Computed values

monoclinic Sc4Pt2In5 (space group P2/m, No. 10) by r²SCAN -> electric field gradient V_zz at Pt 32.0 ×10²¹ V/m², η of the EFG at Pt 0.51
orthorhombic Sr3Pt2Au (space group Cmmm, No. 65) by r²SCAN -> electric field gradient V_zz at Pt 2.26 ×10²¹ V/m², η of the EFG at Pt 0.60, electric field gradient V_zz at Au 1.99 ×10²¹ V/m², η of the EFG at Au 0.50, Au NQCC (absolute value) 26.3 MHz, highest NQR transition frequency for Au 13.7 MHz
tetragonal CePdSb2 (space group P4/nmm, No. 129) by r²SCAN -> electric field gradient V_zz at Pd 2.78 ×10²¹ V/m², η of the EFG at Pd 0.43, Pd NQCC (absolute value) 44.4 MHz, highest NQR transition frequency for Pd 12.9 MHz
SrAu2Sn2 (space group I4/mmm) by r²SCAN -> electric field gradient V_zz at Au -5.99 ×10²¹ V/m², η of the EFG at Au 0.00
tetragonal Ca2Ag3AuGa4 (space group P-4m2, No. 115) by r²SCAN -> electric field gradient V_zz at Au 1.95 ×10²¹ V/m², η of the EFG at Au 0.00
hexagonal Zr3NiIrPtAl3 (space group P-6, No. 174) by r²SCAN -> electric field gradient V_zz at Ir 49.1 ×10²¹ V/m², η of the EFG at Ir 0.00, Ir NQCC (absolute value) 969 MHz, highest NQR transition frequency for Ir 485 MHz
CsGdHgTe3 (space group Cmcm) by r2SCAN+rVV10 -> electric field gradient V_zz at Hg -13.2 ×10²¹ V/m², η of the EFG at Hg 0.51, Hg NQCC (absolute value) 123 MHz, highest NQR transition frequency for Hg 64.3 MHz
orthorhombic YMn3Ni2 (space group Amm2, No. 38) by r²SCAN -> electric field gradient V_zz at Y 5.20 ×10²¹ V/m², η of the EFG at Y 0.24, electric field gradient V_zz at Ni -0.75 ×10²¹ V/m², η of the EFG at Ni 0.75, Ni NQCC (absolute value) 2.93 MHz, highest NQR transition frequency for Ni 1.60 MHz
Ca5Rh2Au2 (space group Cmce) by r²SCAN -> electric field gradient V_zz at Au -3.85 ×10²¹ V/m², η of the EFG at Au 0.87, Au NQCC (absolute value) 50.9 MHz, highest NQR transition frequency for Au 28.5 MHz
Pd3Pt2Ag3 (space group Immm) by r²SCAN -> electric field gradient V_zz at Pt -5.22 ×10²¹ V/m², η of the EFG at Pt 0.65
Ba2MgAg (space group Amm2) by r²SCAN -> electric field gradient V_zz at Mg 0.79 ×10²¹ V/m², η of the EFG at Mg 0.88, Mg NQCC (absolute value) 3.79 MHz, highest NQR transition frequency for Mg 1.02 MHz, electric field gradient V_zz at Ag -4.13 ×10²¹ V/m², η of the EFG at Ag 0.96
rhombohedral BaSrPtZn (space group R3m, No. 160) by r2SCAN+rVV10 -> electric field gradient V_zz at Pt 21.2 ×10²¹ V/m², η of the EFG at Pt 0.00
orthorhombic Ba12Au5In (space group Immm, No. 71) by r²SCAN -> electric field gradient V_zz at In 6.30 ×10²¹ V/m², η of the EFG at In 0.18, In NQCC (absolute value) 118 MHz, highest NQR transition frequency for In 19.5 MHz
Zr3IrCu2Al3 (space group P-62m) by r²SCAN -> electric field gradient V_zz at Ir -13.5 ×10²¹ V/m², η of the EFG at Ir 0.00
ZrIrPdCu (space group Pmmm) by r²SCAN -> electric field gradient V_zz at Ir -21.4 ×10²¹ V/m², η of the EFG at Ir 0.54
rhombohedral Mg2Ni3Ir (space group R-3m, No. 166) by r²SCAN -> electric field gradient V_zz at Ir -17.8 ×10²¹ V/m², η of the EFG at Ir 0.00, Ir NQCC (absolute value) 351 MHz, highest NQR transition frequency for Ir 175 MHz
orthorhombic Ca3PtZn2 (space group Pnma, No. 62) by r²SCAN -> electric field gradient V_zz at Pt 15.2 ×10²¹ V/m², η of the EFG at Pt 0.34
rhombohedral Sc4NiIrCu2 (space group R-3m, No. 166) by r²SCAN -> electric field gradient V_zz at Ir -2.01 ×10²¹ V/m², η of the EFG at Ir 0.00, Ir NQCC (absolute value) 39.7 MHz, highest NQR transition frequency for Ir 19.9 MHz
rhombohedral iridium(III) iodide (space group R-3, No. 148) by r2SCAN+rVV10 -> electric field gradient V_zz at Ir 3.90 ×10²¹ V/m², η of the EFG at Ir 0.00, Ir NQCC (absolute value) 76.9 MHz, highest NQR transition frequency for Ir 38.4 MHz
monoclinic Sr6PtAu3 (space group P2_1/c, No. 14) by r²SCAN -> electric field gradient V_zz at Pt 4.17 ×10²¹ V/m², η of the EFG at Pt 0.65
rhombohedral Au2InSb (space group R-3m, No. 166) by r²SCAN -> electric field gradient V_zz at Au 3.62 ×10²¹ V/m², η of the EFG at Au 0.00, Au NQCC (absolute value) 47.9 MHz, highest NQR transition frequency for Au 23.9 MHz
Rh2IrO6 (space group Pnnm) by r²SCAN -> electric field gradient V_zz at Ir -26.9 ×10²¹ V/m², η of the EFG at Ir 0.88, Ir NQCC (absolute value) 531 MHz, highest NQR transition frequency for Ir 298 MHz
orthorhombic Ca2Pt3Au4 (space group Fmmm, No. 69) by r²SCAN -> electric field gradient V_zz at Au -19.5 ×10²¹ V/m², η of the EFG at Au 0.59
orthorhombic BaMgAuAl2 (space group Imm2, No. 44) by r²SCAN -> electric field gradient V_zz at Au 22.4 ×10²¹ V/m², η of the EFG at Au 0.05, Au NQCC (absolute value) 296 MHz, highest NQR transition frequency for Au 148 MHz
trigonal CaMgAu2Zn2 (space group P-3m1, No. 164) by r²SCAN -> electric field gradient V_zz at Au 22.2 ×10²¹ V/m², η of the EFG at Au 0.00, Au NQCC (absolute value) 293 MHz, highest NQR transition frequency for Au 147 MHz
orthorhombic Hf4AuZn3 (space group Pmm2, No. 25) by r²SCAN -> electric field gradient V_zz at Au 40.2 ×10²¹ V/m², η of the EFG at Au 0.08, Au NQCC (absolute value) 532 MHz, highest NQR transition frequency for Au 266 MHz
monoclinic PtGa2Al8 (space group C2/m, No. 12) by r²SCAN -> electric field gradient V_zz at Pt 5.18 ×10²¹ V/m², η of the EFG at Pt 0.19
monoclinic Ag5AuTe4 (space group C2/m, No. 12) by r2SCAN+rVV10 -> electric field gradient V_zz at Au -22.9 ×10²¹ V/m², η of the EFG at Au 0.25, Au NQCC (absolute value) 303 MHz, highest NQR transition frequency for Au 153 MHz
tetragonal BaMg2PtAg (space group I4mm, No. 107) by r²SCAN -> electric field gradient V_zz at Pt -16.0 ×10²¹ V/m², η of the EFG at Pt 0.00
SrCaAuAl (space group Amm2) by r²SCAN -> electric field gradient V_zz at Au 24.1 ×10²¹ V/m², η of the EFG at Au 0.79, Au NQCC (absolute value) 319 MHz, highest NQR transition frequency for Au 175 MHz
TiNiIr2 (space group P4/mmm) by r²SCAN -> electric field gradient V_zz at Ir 13.7 ×10²¹ V/m², η of the EFG at Ir 0.19, Ir NQCC (absolute value) 270 MHz, highest NQR transition frequency for Ir 136 MHz
tetragonal Ba2IrPt3Sb4 (space group P-4m2, No. 115) by r²SCAN -> electric field gradient V_zz at Ir 3.04 ×10²¹ V/m², η of the EFG at Ir 0.00